PBEsol+D3(BJ) gives selenium disulfide [P$\bar{3}$m1, no. 164] an energy relative to the R-3m structure of -12.07 meV/atom.
r2SCAN+SOC predicts that Hf$_{4}$Mo intermetallic [C2/m, no. 12] (remark: doubtful: it includes the strain energy of another functional's geometry) has an energy relative to the R-3m structure of 13.82 meV/atom.
LDA (VWN) predicts that MnTe2 [P-3m1] (remark: doubtful: it includes the strain energy of another functional's geometry) has an energy relative to the R-3m structure of -6.41 meV/atom.
CAM-B3LYP gives sodium oxide [P6$_{3}$/mmc, no. 194] (remark: doubtful: it includes the strain energy of another functional's geometry) an energy relative to the R-3m structure of 79.21 meV/atom.